DFT results

We ran r²SCAN on C incorporated on the O sublattice complexed with Mg incorporated on the Si sublattice in α-quartz silicon(IV) oxide (charge 0, C1 symmetry, atom: the defect's C, with 1 O and 1 Si as neighbours) (remark: the ground state's spin is unsure) and found that its O–C–Si bond angle is 143 °.